According to r2SCAN+rVV10, InGaN2 (Pmc21) (temperature: 300) has a lattice contribution to the c-axis thermal conductivity at room temperature from Boltzmann transport theory at the r2SCAN level of 69.08 W/(m K).
At the r²SCAN level, Cu6AgAu6(001) (I4/mmm) shows a surface energy σ of 1.0 J/m².